Simulation summary

| compound | space group | method | lowest zone-center optical phonon frequency (negative if imaginary) [1/cm] | basal-plane ρ_e-ph at 300 K [micro-ohm cm] | phonon-limited resistivity along the c axis at 300 K [micro-ohm cm] | electron-phonon coupling strength λ | mean free path of electrons at 300 K [nm] |
|---|---|---|---|---|---|---|---|
| Zr2CuAs4 | P-4m2 | DFT-PBEsol | 83.93 | 12.62 | 61.59 | 0.284 | 12.17 |